Simulation summary

adatom of lanthanum on the (101)-oriented surface of ThSi2-type LaSi2 terminated by silicon atoms, top atoms shifted to the lowest form found in the cut's own cell by DFT-r2SCAN (remark: not checked against measurements; its lowest form is La on Si's site plus Si adatom; a lower path may exist; uses lower magnetic states in which it wasn't relaxed; this form of the face wouldn't be stable in equilibrium) -> attempt frequency ν0 (Vineyard) across [010] 40 THz, imaginary frequency of the transition state across [010] (absolute value) 1.3 THz